Computed values

abstraction reaction ZnCl₂ + SiH₃ → ZnCl + SiH₃Cl in the gas phase by PBE0-D3(BJ)//ωB97X-D3(BJ) (remark: the same calculation in ωB97M-V missed its lab check on activation energies) -> 298 K activation enthalpy for the doublet channel measured from the separated-reactant asymptote -3.0 kJ/mol
gallium zinc oxide (amorphous, 5 Ga per 1 Zn), O atom (neighbours Ga at 1.79 Å (which has 4 O), Ga at 1.81 Å (5 O); 2.86 Å from the defect) at an O vacancy holding one H (charge -1; as H on metal; the missing O was bonded to 3 Ga; nearest metals Ga at 1.5 Å, Ga at 1.7 Å, Ga at 2.1 Å, Ga at 3.2 Å and Ga at 3.4 Å) by r²SCAN ΔSCF (remark: not checked against measurements; a learned potential made the glass; metals trap two of the electrons, and in HSE06 such forms are almost never as stable as charge +1; without the cell's charged background, about 0.2 eV higher per unit of positive charge) -> XPS chemical shift ΔE_b of the O 1s level relative to its mean in the defect-free film -1.07 eV
SiBr₂I adsorbed on the Si-terminated HfSi(210) surface (b < c < a) by optB88-vdW//rev-vdW-DF2 (remark: the same calculation in rev-vdW-DF2 missed its lab check) -> formation energy (gas-phase reference states: HBr, SiH₄, HI, H₂) -4.70 eV
bare bixbyite In2O3(111), reaction In(acac)3* + 3 H* (on O) → In vacancy holding 3 H + In(acac)3(g) at a top In atom (originally bonded to 5 O), 1.78 nm² cell by rev-vdW-DF2//r²SCAN+rVV10 (remark: not checked against measurements; a state may be metastable; crowded by its periodic images) -> energy cost of releasing the etch product from the surface into the gas phase 2.59 eV
Ru interstitial in a-Si₂N₂O, net charge 0, mean of the cells by HSE06 on r²SCAN geometries (remark: not checked against measurements; a learned potential made the glass; the guest binds to a flaw of the glass in some cells) -> effective migration barrier over 10 Å, measured from the lowest site 2.95 eV
amorphous InGaZnO₄, O atom (neighbours Ga at 1.84 Å (which has 4 O), Ga at 1.95 Å (5 O), In at 2.12 Å (6 O)), quenched structure 7 without defects, reorganized into a lower-energy form, spectrum broadened by 1 eV, energy scale aligned using the measured ZnO peak by r²SCAN with half a core hole (remark: such values missed their lab check; a learned potential made the glass) -> photon energy at which the O K-edge absorption cross section first reaches 0.25 Mb 532.05 eV, O K-edge XAS centroid (528–548 eV) 539.16 eV, O K-edge XANES peak energy (peak 1 of 3) 534.4 eV, O K-edge photoabsorption peak location (no. 2 of 3) 537.2 eV, E_peak (O K-edge absorption, peak 3 of 3) 541.5 eV
gaseous HCOCl, name: formyl chloride by ωB97M-V//ωB97X-D3(BJ) -> VIE 11.57 eV, adiabatic ionisation potential (AIP) 11.32 eV
wz-AlN:Mg,Hf with 16.7% Mg and 16.7% Hf as percentages of all cation sites, (0001) film, biaxial strain ε = -2%, one quasi-random cation arrangement in an Al₃₂Mg₈Hf₈N₄₈ cell by r²SCAN+rVV10 -> V per cation 22.34 Å³, ratio of the c to the a lattice parameter 1.618, mean u parameter 0.3811, (σ_xx + σ_yy)/2 with z along the plane normal, tensile positive -7.1 GPa
M-phase (P21/c) ZrO₂ (111) film with 3 layers of metal ions and vacuum on both sides, O → 2 F substitution, 4 per 49 Å² on each side by r²SCAN+rVV10 (remark: not checked against measurements) -> effective coordination number (ECoN) of cation layer 1, counted from the surface (average of the two surfaces) 6.4, effective coordination number (ECoN) of cation layer 2, counted from the surface (average of the two surfaces) 6.7
P21/c phase of Hf₀.₅Zr₀.₅O₂, Hf₁₆Zr₁₆O₆₄ SQS supercell, one configuration, matched to the polar phase's (111) plane at +2% biaxial strain, own lowest-energy orientation by DFT (LDA) (remark: not checked against measurements) -> energy difference from the polar Pca2_1 film, E − E_film(Pca2_1) -17.0 meV per formula unit
loss of one H atom from adsorbed N₂H₄ to the Rh(111) surface, leaving NH₂NH* and H*, at a chlorine precoverage of 6.0 atoms per nm², surface cell area 1.01 nm² by rev-vdW-DF2 (remark: this method missed its lab check on clean surfaces' barriers) -> activation energy (E_a) relative to the adsorbed reactant state 1.23 eV, reverse barrier height, E_b,rev, from products at infinite separation on the surface 0.96 eV, transition-state destabilisation relative to the clean surface, both energies referenced to the gas (positive = less stable) 0.18 eV
surface-bound Mo(CH₃C(O)CHC(CH₂)O) on molybdenum (111) by rev-vdW-DF2 -> max. C-O bond length (adsorbate) 1.40 Å, C–H bond distance in the adsorbate 1.15 Å
TiN(100) (clean surface), MoCl5 adsorbed on a full inhibitor layer of hexafluoroacetylacetone (enol) (bound by Hhfac → C5HO2F6* + ½ H2; 2.8 per nm²), less one molecule per cell,, 1.78 nm² supercell by r²SCAN+rVV10 -> shortest adsorbate–surface Cl–Ti distance (Cl of the adsorbate, Ti of the surface) 2.36 Å, precursor Mo height above the top non-hydrogen atom of the undisturbed layer -3.1 Å, Bader net charge of the adsorbate -1.21 e
NH₂/H-terminated AlN(101̄0) (one NH₂ on each surface Al, one H on each surface N), band of the C-H stretch of CH2 bonded to C and N (the highest in wavenumber of 3 such; one mode per cell) at the reacting site after the step N-H* + Hf(NEtMe)4 → N-Hf(NEtMe)3* + HNEtMe, cell area 0.9 nm² by rev-vdW-DF2 (remark: the product may have lower forms) -> ⟨d⟩ of the stretching bonds 1.105 Å
silver (space group Fm3̄m), Se replacing Ag at the coherent twin interface with (111) twin plane by PBEsol on rescaled r²SCAN geometries (VASP) (remark: not checked against measurements) -> segregation energy at the site closest to the fault plane (negative = bound) -0.044 eV
the reaction cyclo[CH(SiI)CHCHCHCH]* → cyclo[CH(Si)CHCHCHCH]* + I* on Ru/Si-terminated CsCl-type RuSi(110) by rev-vdW-DF2 (remark: this method missed its lab check; close to its periodic image, so may depend on the cell's size; the barrier may be far too high, as the path may not begin at the reactant's lowest pose; DFT didn't follow the whole path) -> activation energy (E_a) relative to the adsorbed reactant state 0.37 eV